Simulation summary

formula; case; functional; remark; result
Pd(111) with 1.0×10¹⁴ cm⁻² F adsorbed on the terrace; etch step *Pd + *F → PdF(g) (the Pd is an adatom, and takes F from the terrace), cell area 1.05 nm²; r2SCAN+rVV10; r2SCAN+rVV10's magnetism here may be an artefact; zero-point vibrational energy correction to the activation barrier -0.01 eV
(100) surface of β-ZrF4; ligand transfer F* + Al(CH3)2(OCH3) → OCH3* + AlF(CH3)2, which hands OCH3 to a top Zr atom (originally bonded to 6 F), cell area 1.54 nm²; r2SCAN+rVV10; -; "zero-point vibrational energy correction to the barrier from the adsorbed state -0.02 eV; zero-point energy correction to the transition-state energy, relative to the separated reactants 0.01 eV; zero-point correction to the adsorption energy before reaction 0.03 eV; ZPVE correction to ΔE_rxn (separated products relative to separated reactants) 0.00 eV"
clean GaAs (110); "reaction H2O(g) → OH* + H* (dissociative adsorption; OH goes to the Ga atom and H to the As atom) at two top atoms that face each other across a trough (bare Ga and bare As), surface supercell of 1.35 nm²"; r2SCAN+rVV10; -; "zero-point correction to Ea from the adsorbed state -0.17 eV; zero-point energy correction to the transition-state energy relative to the separated reactants -0.07 eV; zero-point energy correction to the adsorption energy before reaction 0.10 eV; zero-point correction to ΔE_rxn, from the separated reactants to the product -0.02 eV"
Si(100)-(2×1), with one NH2 and one H on each dimer, and every NH2 on the same side of the row; reaction N-H* + SiH2Cl2 → N-SiH2Cl* + HCl (first ligand exchange), 1.18 nm² cell; r2SCAN+rVV10; the saddle covers only part of the step; zero-point correction to Ea from the adsorbed state -0.12 eV
hydroxylated α-cristobalite SiO2(101) (single silanols, 4.9 OH/nm²); "reaction O-Al(NMe2)2* + NH3 → O-Al(NH2)(NMe2)* + HNMe2 (co-reactant's ligand exchange; following O-H* + Al(NMe2)3 → O-Al(NMe2)2* + HNMe2; the grafted Al is bonded to one O and one OH of the surface), simulation cell of area 1.63 nm²"; r2SCAN+rVV10; the saddle covers only a later part of the step; "ΔE_ZPE for the forward barrier from the adsorbed state -0.09 eV; zero-point energy correction to the transition-state energy relative to the separated reactants 0.05 eV"
β-Si3N4(0001) with a mixed termination of 6.0 NH2 nm⁻² and 6.0 NH nm⁻²; "etch step (*N)2(*NH)ZrF + HF(g) + H2O(g) → (*N)2ZrF2···*NH2 + H2O(g) (HF adding across the Zr-N back bond (to *NH), with H2O as the proton's relay; Zr in place of the reacting Si atom; the site also has a dative bond to *NH), in-plane cell area of 1.50 nm²"; r2SCAN+rVV10; a proton is already shared or passed in the adsorbed state; "ZPE(TS) − ZPE(adsorbed reactant) 0.02 eV; ZPE contribution to E_coads of both molecules before reaction 0.12 eV"
clean Ge(001)-2x1; "reaction P (second layer) + Ge (top layer) → P (top layer) + Ge (second layer) (direct exchange between the top two layers; the two bonded atoms swap places directly, with no adatom or vacancy to help), surface supercell of 2.56 nm²"; r2SCAN+rVV10; "its electronic state is in doubt; the reference surface relaxed to a lower form"; ZPVE correction to the activation barrier -0.03 eV
Ta(110) with 7.3×10¹⁴ cm⁻² F adsorbed on the terrace; etch step *TaF3 + *F → TaF4(g) (the Ta is an adatom, and takes F from the terrace), cell area 1.23 nm²; r2SCAN+rVV10; -; zero-point energy (ZPE) contribution to the barrier height, relative to the path's starting point 0.00 eV
(001) surface of monoclinic ZrO2, hydroxylated with 7.5 bridging OH per nm²; reaction O-H* + TaCl5 → O-TaCl4* + HCl (first ligand exchange), simulation cell of area 1.07 nm²; r2SCAN+rVV10; the saddle may be that of another motion; "zero-point correction to the activation barrier (from an intermediate) -0.10 eV; zero-point energy correction to the transition-state energy relative to the separated reactants -0.08 eV"
diamond(110):H; reaction SiH3(g) + H* → SiH4(g) (abstraction by a radical) at a surface C atom, surface supercell of 1.07 nm²; r2SCAN+rVV10; -; "zero-point correction to Ea from the adsorbed state -0.17 eV; zero-point energy correction to the transition-state energy relative to the separated reactants -0.14 eV; zero-point energy correction to the adsorption energy before reaction 0.03 eV; ZPE(separated products) − ZPE(separated reactants) -0.08 eV"
hydroxylated hexagonal La2O3(0001) with a surface OH concentration of 10.0 × 10¹⁴ cm⁻²; reaction O-H* + ZrCl4 → O-ZrCl3* + HCl (first ligand exchange), surface supercell of 1.20 nm²; r2SCAN+rVV10; -; "zero-point vibrational energy correction to Ea, relative to an intermediate -0.11 eV; zero-point energy correction to the transition-state energy relative to the separated reactants -0.07 eV; ZPE(separated products) − ZPE(separated reactants) -0.10 eV"
bare α-Al2O3(0001); "reaction AlMe2* → AlMe* + Me* (further dissociation; following AlMe3 → AlMe2* + Me*; the grafted Al is bonded to three O of the surface), 1.37 nm² cell"; r2SCAN+rVV10; -; ZPVE correction to the activation barrier -0.01 eV
LaF3 (0001); ligand transfer F* + NbCl5 → Cl* + NbFCl4, which hands Cl to a top La atom (originally bonded to 9 F), cell area 1.33 nm²; r2SCAN+rVV10; -; "zero-point vibrational energy correction to the barrier from the adsorbed state 0.01 eV; zero-point energy correction to the transition-state energy, relative to the separated reactants 0.04 eV; zero-point correction to the adsorption energy before reaction 0.03 eV; ZPVE correction to ΔE_rxn (separated products relative to separated reactants) 0.01 eV"
otherwise bare Si0.5Ge0.5(001)-2×1 surface, biaxially strained by −2.0% to match the in-plane lattice of Si; "reaction BCl* → B* + Cl* (decomposition of an adsorbed fragment; the group's Cl moves to a surface Si atom that is two bonds from its site) bridging the two atoms of one dimer (Si and Si), surface supercell of 2.36 nm²"; r2SCAN+rVV10; one random arrangement of the alloy; "ZPVE correction to the activation barrier -0.03 eV; change in the calculated reaction energy on including ZPE -0.01 eV"
aminated monoclinic HfO2(001) with bridging NH2 and OH densities of 3.8 and 3.8 nm⁻²; etch step *Hf + *OH + HF(g) + H2O(g) → *Hf-F + H2O(g) + H2O(g) (HF turning OH into H2O, with H2O as the proton's relay), cell area 1.06 nm²; r2SCAN+rVV10; "the path doesn't form the gaseous product; the surface is metastable, as it has a lower form"; "zero-point vibrational energy correction to the barrier from the adsorbed state -0.10 eV; zero-point energy correction to the transition-state energy, relative to the separated reactants 0.08 eV"
otherwise adsorbate-free Ge(001)-(2×1); "reaction CH2CH(CH3)2* → H* + CH2C(CH3)2(g) (β-hydride elimination; the group's β H atom goes to a surface Ge atom that is two bonds from its site) at the two atoms of one dimer (Ge-CH2CH(CH3)2 and Ge-H), surface supercell of 2.56 nm²"; r2SCAN+rVV10; -; "ZPVE correction to the activation barrier -0.18 eV; zero-point vibrational energy (ZPVE) correction to the reaction energy for forming the separated products -0.14 eV"
amorphous HfF4; ligand transfer F* + SnCl4 → Cl* + SnFCl3, which hands Cl to a top Hf atom (originally bonded to 6 F), cell area 1.39 nm²; r2SCAN+rVV10; one site of one small amorphous model; "zero-point vibrational energy correction to the barrier from the adsorbed state 0.00 eV; zero-point energy correction to the transition-state energy, relative to the separated reactants 0.03 eV; zero-point correction to the adsorption energy before reaction 0.03 eV; ZPVE correction to ΔE_rxn (separated products relative to separated reactants) 0.00 eV"
bare InN(0001)-2×2 surface with In adatoms; "reaction C3H8(g) → CH(CH3)2* + H* (dissociative adsorption; CH(CH3)2 goes to the In adatom and H to the In rest atom) at an adatom and the nearest rest atom (bare In and bare In), surface supercell of 1.30 nm²"; r2SCAN+rVV10; "its electronic state is in doubt; the path was followed in a higher electronic state; the surface has already gained unpaired spins"; "zero-point correction to Ea from the adsorbed state -0.19 eV; zero-point energy correction to the adsorption energy before reaction 0.01 eV"
otherwise clean GaSb(110); "reaction C(CH3)3* → H* + CH2C(CH3)2(g) (β-hydride elimination; the group's β H atom goes to a surface Sb atom that is bonded to its site) at two bonded surface atoms (Ga-C(CH3)3 and bare Sb), 1.58 nm² cell"; r2SCAN+rVV10; -; "zero-point-energy correction to the energy barrier from the initial state of the path -0.21 eV; zero-point vibrational energy (ZPVE) correction to the reaction energy for forming the separated products -0.17 eV"
otherwise clean InAs(110) surface; "reaction SiH3* → SiH2* + H* (decomposition of an adsorbed fragment; the group's H moves to a surface In atom that is two bonds from its site, and its Si atom bonds to a surface As atom that is bonded to its site) at two bonded surface atoms (In-SiH3 and As-H), surface supercell of 1.57 nm²"; r2SCAN+rVV10; -; "ZPVE correction to the activation barrier -0.05 eV; change in the calculated reaction energy on including ZPE -0.03 eV"
clean InP (111)A substrate with the (2×2) surface structure; "reaction PH2C(CH3)3(g) → PHC(CH3)3* + H* (dissociative adsorption; PHC(CH3)3 goes to the In atom and H to the P atom) at two bonded surface atoms (bare In and bare P), surface supercell of 1.80 nm²"; r2SCAN+rVV10; -; "zero-point correction to Ea from the adsorbed state -0.12 eV; zero-point energy correction to the transition-state energy relative to the separated reactants -0.10 eV; zero-point energy correction to the adsorption energy before reaction 0.02 eV; zero-point correction to ΔE_rxn, from the separated reactants to the product -0.01 eV"
otherwise clean Si(001)-2×1 with one P atom replacing the atom at the nearest equivalent top site not bonded to the site; "reaction SiH2Cl* → SiH2* + Cl* (decomposition of an adsorbed fragment; the group's Cl moves to a surface Si atom that is three or more bonds from its site, and its Si atom bonds to a surface Si atom that is two bonds from its site) at the two atoms of one dimer (Si-SiH2Cl and Si-Cl), surface supercell of 2.36 nm²"; r2SCAN+rVV10; the reference surface relaxed to a lower form; ZPVE correction to the activation barrier -0.02 eV
bare wurtzite ZnO(10-10); reaction Zr(NMe2)4 → Zr(NMe2)3* + NMe2* (dissociative adsorption), 1.34 nm² cell; r2SCAN+rVV10; "crowded by its periodic images; the saddle covers only a later part of the step"; "zero-point correction to Ea from the adsorbed state 0.00 eV; zero-point energy correction to the transition-state energy relative to the separated reactants -0.03 eV"
bare AlN(10-10); "reaction NH2N(CH3)2(g) → NH2* + N(CH3)2* (dissociative adsorption; NH2 goes to the N atom and N(CH3)2 to the Al atom) at two top atoms that face each other across a trough (bare Al and bare N), simulation cell of area 1.23 nm²"; r2SCAN+rVV10; -; "ΔE_ZPE for the forward barrier from the adsorbed state -0.17 eV; zero-point energy correction to the transition-state energy relative to the separated reactants -0.07 eV; zero-point energy correction to the adsorption energy before reaction 0.10 eV; zero-point-energy change from the separated reactants to the product -0.05 eV"
bare W(110); reaction CoCp2 → Co(C5H5)* + C5H5* (dissociative adsorption), 1.13 nm² cell; r2SCAN+rVV10; the saddle covers only a later part of the step; "zero-point vibrational energy correction to Ea, relative to an intermediate -0.06 eV; zero-point energy correction to the transition-state energy relative to the separated reactants -0.11 eV"